Calculated properties

formula, system, method, Wiberg bond order between the central In and the leaving O, partial charge on the central In from IAO population analysis [e], leaving-oxygen IAO charge [e]
"hydrolysis TS of the In-O bond in the In2O3 cluster model InCl2(H2O)-OIn(OH)2(H2O), solvated in water", "3 further explicit waters, in pure water, hydrolysis; at this point: In-O breaks", ωB97M-V/SMD//B3LYP-D4, 0.06, 1.32, -0.91
second activated complex formed as HF acts with H3O⁺ to break the In–O bond of In(OH)2(H2O)-OIn(OH)2(H2O) (a cluster mimicking In2O3) in aqueous solution, "3 further explicit waters, etchant at 1 mol/L, its parts already together, a path on which the metal first binds the new group; at this point: 2 H transfers", ωB97M-V/SMD//B3LYP-D4, 0.25, 1.64, -0.76
"TS2 (InCl2(H2O)-OIn(OH)2(H2O) + H3PO4, In–O cleavage, In2O3 cluster model, aq.)", "3 further explicit waters, etchant at 1 mol/L, a path on which the metal first binds the new group; at this point: In-O breaks and H transfer", ωB97M-V/SMD//B3LYP-D4, 0.16, 1.30, -0.76